Computed values

At the DFT (PBE) level, InGaN2 (P3m1) (+1.2% uniaxial strain along [1-100]) shows a mean transverse strain of -0.309 %. According to DFT (PBEsol), Sc2GaAlO6 (No. 146) (-3% biaxial strain in the (0001) plane) has a lattice constant a of 4.950 Å, a lattice constant c of 14.09 Å, a density of 4.708 g/cm³, a mean distance to the nearest neighbour of 1.916 Å, a shortest distance from Al to its first shell of neighbours of 1.869 Å and a longest distance from Al to its first shell of neighbours of 1.948 Å. According to DFT (PBEsol), AgBGe (No. 194) has a density of 7.220 g/cm³, a mean distance to the nearest neighbour of 2.316 Å, a lattice constant a of 3.517 Å, a lattice constant c of 8.213 Å and a mean distance from the Ge site to its 3 nearest neighbours of 2.031 Å. At the GLLB-SC level, LiGeTaO5 (No. 15) (remark: doubtful) shows a mean electron mass of 0.84 electron masses. At the r²SCAN+rVV10 level, Re2S3Se (No. 156) shows a density of states within about 0.2 eV of the Fermi level of 0.756 states/eV per atom. According to DFT (PBEsol), NaCsGeCl6 (F-43m) has a Poisson's ratio (Hill average) of 0.296, a longitudinal speed of sound in a polycrystal of 3.113 km/s, a transverse speed of sound in a polycrystal of 1.675 km/s and an elastic Debye temperature of 180.1 K. According to r²SCAN+rVV10, brucite-type H2CoO2 has a volume of 8 Å³ per atom. According to SevenNet-0 (machine-learned potential), Cd2ZnTe3 (No. 36) (+1% biaxial strain in the (010) plane) has an energy relative to the unstrained cell of 1.081 meV/atom and a mean in-plane stress, positive in tension of 0.513 GPa.